Crystal & System & Method & Remark & Result \\
\hline
amorphous InGaZnO4 quenched at 270 K/ps & Zn atom (bonded to 4 O; 3.09 Å from the defect) at an O vacancy holding two H (charge 0; as two H on metals; the missing O was bonded to 3 Zn; nearest metals Zn at 1.6 Å, Zn at 2.1 Å, Zn at 2.3 Å, Zn at 3.1 Å and In at 3.7 Å) & r2SCAN meta-GGA & such values missed their lab check; a learned potential made the glass & quadrupole coupling C_Q of ⁶⁷Zn 17.1 MHz; field-gradient asymmetry η 0.78 \\
amorphous ternary oxide containing indium and zinc in a mole ratio of 1 to 3 & Zn atom (bonded to 5 O; 3.60 Å from the defect) at an O vacancy holding one H (charge +1; as H on metal; the missing O was bonded to 1 In and 3 Zn; nearest metals Zn at 1.9 Å, In at 2.1 Å, Zn at 2.3 Å, Zn at 2.8 Å and Zn at 3.2 Å) & r2SCAN meta-GGA & such values missed their lab check; a learned potential made the glass & quadrupole coupling C_Q of ⁶⁷Zn 13.0 MHz; field-gradient asymmetry η 0.38 \\
amorphous ternary oxide containing gallium and zinc in a mole ratio of 1 to 1 & Zn atom (bonded to 3 O and 1 H; to 4 O without the defect; 1.73 Å from the defect) at an O vacancy holding one H (charge -1; as H on metal; the missing O was bonded to 1 Ga and 3 Zn; nearest metals Ga at 1.5 Å, Zn at 1.7 Å, Zn at 1.8 Å, Zn at 2.0 Å and Ga at 3.3 Å) & LAK on r²SCAN geometries & such values missed their lab check; a learned potential made the glass; metals trap two of the electrons, and in HSE06 such forms are almost never as stable as charge +1 & quadrupole coupling C_Q of ⁶⁷Zn -11.1 MHz \\
amorphous In-Ga-Zn oxide (In:Ga:Zn = 1:2:1) & Zn atom (bonded to 4 O; 3.73 Å from the defect) at interstitial H (charge +1; as a hydroxyl; nearest metals Zn at 2.4 Å, In at 2.6 Å, In at 2.6 Å, Ga at 2.9 Å and Ga at 3.0 Å) & HSE06 on r²SCAN geometries & such values missed their lab check; a learned potential made the glass & quadrupole coupling C_Q of ⁶⁷Zn -17.3 MHz \\
amorphous In-Ga-Zn oxide (In:Ga:Zn = 1:1:4) & Zn atom (bonded to 4 O; 2.65 Å from the defect) at interstitial H (charge -1; as a hydroxyl; nearest metals Ga at 2.5 Å, Zn at 2.7 Å, In at 2.8 Å, Ga at 3.4 Å and Zn at 3.6 Å) & LAK on r²SCAN geometries & such values missed their lab check; a learned potential made the glass; metals trap two of the electrons, and in HSE06 such forms are almost never as stable as charge +1; includes a lasting rearrangement of the glass & quadrupole coupling C_Q of ⁶⁷Zn 31.8 MHz \\
amorphous indium gallium zinc oxide with an atomic ratio of In:Ga:Zn = 1:3:2 & Zn atom (neighbours O at 1.90, 1.90 and 1.96 Å; nearest metal Zn at 2.74 Å; 2.41 Å from the defect) at an O vacancy (charge +2; the missing O was bonded to 1 In, 1 Ga and 1 Zn; nearest metals Zn at 2.4 Å, In at 2.9 Å, Ga at 3.2 Å, Ga at 3.3 Å and Ga at 3.4 Å) & HSE06 on r²SCAN geometries & such values missed their lab check; a learned potential made the glass & quadrupole coupling C_Q of ⁶⁷Zn 49.9 MHz; field-gradient asymmetry η 0.48 \\
amorphous In-Zn oxide (In:Zn = 2:1) & Zn atom (bonded to 4 O; 3.68 Å from the defect) at an O vacancy holding one H (charge +1; as H on metal; the missing O was bonded to 3 In; nearest metals In at 1.8 Å, In at 2.1 Å, In at 3.5 Å, In at 3.6 Å and In at 3.6 Å) & HSE06 on r²SCAN geometries & such values missed their lab check; a learned potential made the glass; includes a lasting rearrangement of the glass; the sign means little, as η is near 1 & quadrupole coupling C_Q of ⁶⁷Zn -21.7 MHz \\
amorphous In-Ga-Zn oxide (In:Ga:Zn = 5:1:6) & Zn atom (bonded to 5 O; to 4 O without the defect; 3.64 Å from the defect) at an O vacancy (charge +2; the missing O was bonded to 1 In and 3 Zn; nearest metals Zn at 2.0 Å, In at 2.3 Å, Zn at 2.4 Å, Zn at 2.5 Å and In at 3.6 Å) & HSE06 on r²SCAN geometries & such values missed their lab check; a learned potential made the glass & quadrupole coupling C_Q of ⁶⁷Zn 14.8 MHz \\
amorphous indium gallium zinc oxide with an atomic ratio of In:Ga:Zn = 5:1:3 & Zn atom (bonded to 4 O at 1.99 to 2.18 Å), quenched, defect-free, sample ID 3 & HSE06 on r²SCAN geometries & such values missed their lab check; a learned potential made the glass & quadrupole coupling C_Q of ⁶⁷Zn 37.0 MHz \\
amorphous ternary oxide containing indium and zinc in a mole ratio of 1 to 2 & Zn atom (bonded to 4 O; 3.91 Å from the defect) at interstitial H (charge -1; as a hydroxyl; nearest metals Zn at 2.3 Å, Zn at 2.4 Å, Zn at 2.5 Å, In at 2.8 Å and Zn at 3.0 Å) & r2SCAN meta-GGA & such values missed their lab check; a learned potential made the glass; metals trap two of the electrons, and in HSE06 such forms are almost never as stable as charge +1 & quadrupole coupling C_Q of ⁶⁷Zn 23.2 MHz; field-gradient asymmetry η 0.27 \\
amorphous ternary oxide containing indium and zinc in a mole ratio of 1 to 1 & Zn atom (bonded to 4 O; 3.54 Å from the defect) at interstitial H (charge -1; as H on metal; nearest metals In at 1.8 Å, In at 2.0 Å, In at 2.9 Å, In at 2.9 Å and In at 3.0 Å) & r2SCAN meta-GGA & such values missed their lab check; a learned potential made the glass; usually not the lowest form at this charge; the sign means little, as η is near 1 & quadrupole coupling C_Q of ⁶⁷Zn 14.7 MHz; field-gradient asymmetry η 0.94 \\
amorphous indium gallium zinc oxide with an atomic ratio of In:Ga:Zn = 2:2:1 & Zn atom (bonded to 4 O at 1.92 to 2.13 Å), quenched, defect-free, sample ID 8 & r2SCAN meta-GGA & such values missed their lab check; a learned potential made the glass & quadrupole coupling C_Q of ⁶⁷Zn 29.1 MHz; field-gradient asymmetry η 0.47 \\
amorphous ternary oxide containing indium and zinc in a mole ratio of 1 to 5 & Zn atom (bonded to 3 O; to 4 O without the defect; 2.76 Å from the defect) at an O vacancy holding one H (charge +1; as H on metal; the missing O was bonded to 1 In and 3 Zn; nearest metals Zn at 1.9 Å, Zn at 2.0 Å, In at 2.4 Å, Zn at 2.8 Å and Zn at 3.1 Å) & r2SCAN meta-GGA & such values missed their lab check; a learned potential made the glass & quadrupole coupling C_Q of ⁶⁷Zn 47.5 MHz; field-gradient asymmetry η 0.42 \\
amorphous ternary oxide containing indium and zinc in a mole ratio of 5 to 1 & Zn atom (bonded to 4 O; 3.15 Å from the defect) at an O vacancy holding one H (charge +1; as H on metal; the missing O was bonded to 4 In and 1 Zn; nearest metals Zn at 1.9 Å, In at 2.4 Å, In at 2.6 Å, In at 2.8 Å and In at 2.8 Å) & r2SCAN meta-GGA & such values missed their lab check; a learned potential made the glass & quadrupole coupling C_Q of ⁶⁷Zn -21.8 MHz; field-gradient asymmetry η 0.77 \\
amorphous ternary oxide containing gallium and zinc in a mole ratio of 1 to 2 & Zn atom (bonded to 4 O at 1.90 to 2.09 Å), quenched, defect-free, sample ID 2 & LAK on r²SCAN geometries & such values missed their lab check; a learned potential made the glass & quadrupole coupling C_Q of ⁶⁷Zn 22.7 MHz \\
amorphous ternary oxide containing gallium and zinc in a mole ratio of 1 to 5 & Zn atom (bonded to 4 O; 3.84 Å from the defect) (the higher in coupling of 2 such) at an O vacancy holding two H (charge +2; as one H on metal and a hydroxyl; the missing O was bonded to 4 Zn; nearest metals Zn at 2.1 Å, Zn at 2.2 Å, Zn at 2.3 Å, Zn at 2.8 Å and Zn at 3.7 Å) & HSE06 on r²SCAN geometries & such values missed their lab check; a learned potential made the glass; the sign means little, as η is near 1 & quadrupole coupling C_Q of ⁶⁷Zn 30.5 MHz \\